| compound | space group | case | theory | remark | result |
|---|---|---|---|---|---|
| rock-salt MgO | - | phosphorus at the oxygen position (PO), 1×10²⁰ cm⁻³ of defects in the -1 charge state, neglecting phonon-carrier scattering | PBEsol (partly with r2SCAN force constants) + T-matrix and Boltzmann transport | the same calculation in r2SCAN missed its lab check on dopants that give free carriers | phonon thermal conductivity at room temperature with the defect's mass mismatch but unchanged force constants 51.6 W/(m K) |
| rutile GeO2 | P42/mnm | As on Ge's site, charge +1, no free-carrier scattering, 1e20 defects/cm³ | HSE06 (partly with r2SCAN force constants) + T-matrix and Boltzmann transport | the same calculation in r2SCAN missed its lab check on dopants that give free carriers; the defect's scattering is probably a little low; the change in the bonds probably reaches beyond the atoms calculated | lattice thermal conductivity perpendicular to the c axis at room temperature 41.7 W/(m K); lattice contribution to the thermal conductivity in the c direction at room temperature 68.2 W/(m K) |
| zinc-blende AlAs | - | phosphorus at the aluminum position (PAl), 1×10²⁰ cm⁻³ of defects in the +2 charge state, neglecting phonon-carrier scattering | HSE06 (partly with r2SCAN force constants) + T-matrix and Boltzmann transport | the same calculation in r2SCAN missed its lab check on dopants that give free carriers; the defect's scattering is probably a little low | κ_L (300 K, boundary MFP 20 nm) 7.74 W/(m K); κ_L (300 K, boundary MFP 100 nm) 18.6 W/(m K); κ_L (300 K, boundary MFP 1000 nm) 39.4 W/(m K) |
| diamond cubic Si | Fd-3m | interstitial C, charge +1, 1 unpaired electron, no free-carrier scattering, 1e20 defects/cm³ | r2SCAN + T-matrix and Boltzmann transport | this method missed its lab check on dopants that give free carriers; leaves out scattering by the defect's spin or reorientation | κ_L (300 K, boundary MFP 20 nm) 13.6 W/(m K); κ_L (300 K, boundary MFP 100 nm) 26.0 W/(m K); κ_L (300 K, boundary MFP 1000 nm) 40.1 W/(m K) |
| diamond-cubic Ge | - | vanadium at a substitutional site, defect density 1e20 cm-3, -1 charge state, 2 unpaired spins, electron-phonon scattering not included | r2SCAN + T-matrix and Boltzmann transport | this method missed its lab check on dopants that give free carriers; leaves out scattering by the defect's spin or reorientation | κ_L (300 K, boundary MFP 20 nm) 6.98 W/(m K); κ_L (300 K, boundary MFP 100 nm) 13.5 W/(m K); κ_L (300 K, boundary MFP 1000 nm) 22.6 W/(m K) |
| zinc-blende Ge0.5Si0.5 | No. 216 | calcium at the silicon position (CaSi), modeled as ordered, uncharged defect, with off-centering of the calcium atom | PBEsol (partly with r2SCAN force constants) + T-matrix and Boltzmann transport | the same calculation in r2SCAN missed its lab check; rough, as its electronic state depends on the k-points; the real, disordered material conducts heat much less well; rough, as an atom is too loosely held to be harmonic; rough, as it relaxed to another structure than r2SCAN's; that move may be an artifact of one k-point; rough, as its distortion may be an artifact of one k-point; sensitive to a small gap between the defect's levels | phononic thermal conductivity at room temperature with 1 × 10¹⁷ defects per cubic centimeter 106 W/(m K); phonon thermal conductivity at room temperature and a defect density of 1 × 10¹⁸ cm⁻³ 90.2 W/(m K); lattice thermal conductivity (LTC) with 1 × 10^19 defects/cm^3 at room temperature 53.8 W/(m K); κ_latt(300 K) at a defect concentration of 1×10²⁰ cm⁻³ 19.9 W/(m K) |
| alpha-Al2O3 | - | interstitial copper (Cu_i), 1×10²⁰ cm⁻³ of defects in the +1 charge state, neglecting phonon-carrier scattering | PBEsol (partly with r2SCAN force constants) + T-matrix and Boltzmann transport | the same calculation in r2SCAN missed its lab check on dopants that give free carriers; the defect's scattering is probably a little low; rough, as an atom is too loosely held to be harmonic | lattice thermal conductivity perpendicular to the c axis at room temperature 28.6 W/(m K); lattice contribution to the thermal conductivity in the c direction at room temperature 29.3 W/(m K) |
| monoclinic HfO2 | - | aluminum at the hafnium position (AlHf), charge state +1, free-carrier scattering neglected, defect concentration 1 × 10²⁰ cm⁻³, directionally averaged | HSE06 (partly with r2SCAN force constants) + T-matrix and Boltzmann transport | the same calculation in r2SCAN missed its lab check on dopants that give free carriers; the host's anharmonic force constants fit less well than usual; rough, as a distortion around the defect is nearly unstable | phonon thermal conductivity at room temperature with the defect's mass mismatch but unchanged force constants 12.2 W/(m K) |